Computed values

1. one V atom on free-standing pristine monolayer 1T-ZrS2: rev-vdW-DF2 on r²SCAN+rVV10 geometries (remark: the same calculation in r2SCAN+rVV10 missed its lab check; may not be converged) depth of the deepest binding site below the free-atom energy (positive if bound) 4.24 eV, energy at the penetration transition state, referenced to the free atom -2.00 eV
2. cubic Cu [Fm-3m], interstitial C paired with Mn substituting for Cu, 108-site supercell, 4.05 Å apart, sharing 1 host neighbour, C beside 6 Cu: RPBE on rescaled r²SCAN geometries (remark: not checked against measurements) Eb (positive if bound) 0.013 eV
3. cubic Co [Fm-3m], pair of substitutional manganese atoms on the Co sublattice, 108-site supercell, 4.31 Å apart, on lattice sites 4.30 Å apart, sharing 2 host neighbours, parallel moments: RPBE on rescaled r²SCAN geometries (remark: the same calculation in r2SCAN missed its lab check on indium's pairs in Cu and Ag) Eb (positive if bound) -0.033 eV
4. cubic Al [Fm-3m], Ru on one Al site paired with F displaced from the center of a second, vacant Al site, 108-site supercell, 4.35 Å apart, on lattice sites 2.82 Å apart, sharing no host neighbours, F beside 3 Al: RPBE on rescaled r²SCAN geometries (remark: the same calculation in r2SCAN missed its lab check on indium's pairs in Cu and Ag; takes r2SCAN's k-mesh correction, which is too large for this functional; may include binding to the vacancy beside F; may not be converged with the k-mesh) Eb (positive if bound) 0.071 eV
5. one titanium atom on an unsupported 1H-phase WS2 monolayer with one sulfur vacancy on the upper side: HSE06+rVV10 on r²SCAN+rVV10 geometries (remark: the same calculation in r2SCAN+rVV10 missed its lab check) depth of the deepest binding site below the free-atom energy (positive if bound) 4.75 eV, energy at the penetration transition state, referenced to the free atom 0.45 eV, relative energy of the deepest site (zero: adatom on pristine sheet) -3.10 eV, energy of the penetration transition state referenced to the adatom on the pristine sheet 2.10 eV
6. one ruthenium atom on an unsupported 1H-phase MoTe2 monolayer with one tellurium vacancy on the upper side: rev-vdW-DF2 on r²SCAN+rVV10 geometries (remark: the same calculation in r2SCAN+rVV10 missed its lab check) depth of the deepest binding site below the free-atom energy (positive if bound) 6.09 eV, energy at the penetration transition state, referenced to the free atom -3.02 eV, relative energy of the deepest site (zero: adatom on pristine sheet) -3.07 eV, energy of the penetration transition state referenced to the adatom on the pristine sheet -0.01 eV
7. tetragonal Al2 Cu1 [I4/mcm], C-O interstitial pair, θ phase structure, 96-site supercell, 3.50 Å apart, sharing 1 host neighbour, C beside 5 Al, O beside 4 Al: PBEsol on rescaled r²SCAN geometries (remark: not checked against measurements) Eb (positive if bound) 0.135 eV
8. one Na atom on free-standing monolayer 1H-MoS2 with one S vacancy in the upper face: HSE06+rVV10 on r²SCAN+rVV10 geometries (remark: the same calculation in r2SCAN+rVV10 missed its lab check) depth of the deepest binding site below the free-atom energy (positive if bound) 2.63 eV, energy at the penetration transition state, referenced to the free atom 4.85 eV, relative energy of the deepest site (zero: adatom on pristine sheet) -1.16 eV, energy of the penetration transition state referenced to the adatom on the pristine sheet 6.32 eV